a mean-field microkinetic model on optB88-vdW//rev-vdW-DF2 (worse than guessing on published processes) gives thermal ALD Rh on Rh(111), pulse sequence [RhCl(CO)2]2 → B2H6 (doses: 10 Pa for 2 s then 100 Pa for 10 s, with 5 s purges) (remark: this model missed its lab check; the model has no sink for the precursor's carbon, so any that stays limits growth; saturation is unsure, as dense layers rebuild the surface; unlimited, CVD-like growth from an endless supply of gas) a net Rh growth per cycle (200 °C) of 74 atoms/nm², a net Rh growth per cycle (300 °C) of 81 atoms/nm² and a net Rh growth per cycle (400 °C) of 280 atoms/nm².